{"formula": "CuHTe", "sg": "P-1", "xc": "r2SCAN+rVV10", "ratio of absorption cross-section to particle volume for a small sphere suspended in water at wavelengths of 400 to 700 nm [μm²/μm³]": 19, "ratio of absorption cross-section to particle volume for a small sphere suspended in water at wavelengths of 700 to 1350 nm [μm²/μm³]": 13}
{"formula": "La5Ni2Ga3", "sg": "Cmcm", "xc": "r²SCAN", "density of states at the Fermi level [per eV per atom]": 0.85}